DFT results

- ordered TiS₁.₅Se₀.₅, sheet: r2SCAN+rVV10 valence band maximum below the vacuum level 5.73 eV
- ordered W₀.₅Mo₀.₅Te₂, sheet: r2SCAN meta-GGA valence band maximum below the vacuum level 4.90 eV
- Ge1 Sc2 Te4, sheet, +0.8% uniaxial strain along the shortest lattice vector: HSE06 hybrid DFT valence band maximum below the vacuum level 5.52 eV
- Sc2 Se1 Te2, sheet, +2% in-plane uniaxial strain perpendicular to the shortest lattice vector: HSE06 hybrid DFT valence band maximum below the vacuum level 5.77 eV
- Se1 Te1 W1, sheet, strained +2.4% along both in-plane axes: r2SCAN+rVV10 valence band maximum below the vacuum level 5.08 eV
- InGa5Te6, sheet: DFT-LDA valence band maximum below the vacuum level 5.05 eV
- Bi1 Sb1 Se2 Te1, sheet: HSE06@PBE valence band maximum below the vacuum level 5.92 eV
- ordered In₀.₅Ga₀.₅S₀.₅Se₀.₅, sheet: HSE06 hybrid DFT valence band maximum below the vacuum level 6.55 eV
- Al2 B1 N3, sheet, strained -1% along both in-plane axes: DFT (PBEsol) valence band maximum below the vacuum level 5.40 eV
- ordered Sn₀.₅Ge₀.₅O₂, sheet, εxx = +1.6%, other strain components zero, x ∥ shortest lattice vector: HSE06 hybrid DFT valence band maximum below the vacuum level 9.62 eV
- cadmium chloride, sheet: DFT (PBEsol) valence band maximum below the vacuum level 7.90 eV
- tungsten diselenide, sheet, at the lattice parameters of WS₂: DFT (PBE) valence band maximum below the vacuum level 4.96 eV
- BiSb3Te6, sheet: optB88-vdW valence band maximum below the vacuum level 5.31 eV
- ordered In₀.₅Ga₀.₅Se, sheet, +2% uniaxial strain along the shortest lattice vector: HSE06@PBE (remark: doubtful) valence band maximum below the vacuum level 6.44 eV
- germanium monoxide, sheet: r2SCAN meta-GGA valence band maximum below the vacuum level 5.91 eV
- BiSnSbS4, sheet: DFT (PBEsol) (remark: doubtful) valence band maximum below the vacuum level 5.78 eV
- SnSSe, sheet: DFT-LDA valence band maximum below the vacuum level 6.28 eV
- chromium tribromide, sheet, strained +1.5% along both in-plane axes: r2SCAN+rVV10 valence band maximum below the vacuum level 7.08 eV
- Mg1 O2 Sn1, sheet, -3% uniaxial strain along the shortest lattice vector: HSEsol (remark: doubtful) valence band maximum below the vacuum level 4.22 eV
- Ge2 Sc2 Se5, sheet, strained -1% along both in-plane axes: HSE06 hybrid DFT valence band maximum below the vacuum level 5.64 eV
- H2 Mn1 O2, sheet, strained -1% along both in-plane axes: r2SCAN meta-GGA valence band maximum below the vacuum level 2.06 eV
- Bi2 Ge1 Te4, sheet, strained +3% along both in-plane axes: HSE06 hybrid DFT (remark: doubtful: the step to a band edge, which was taken from another method's bands, may not hold here) valence band maximum below the vacuum level 5.03 eV
- GST124, sheet: r2SCAN+rVV10 (remark: doubtful) valence band maximum below the vacuum level 4.74 eV
- Pt2 S2 Se1 Sn1 Te3, sheet, εxx = +2.4%, other strain components zero, x ∥ shortest lattice vector: PBE0@PBE (remark: doubtful) valence band maximum below the vacuum level 6.11 eV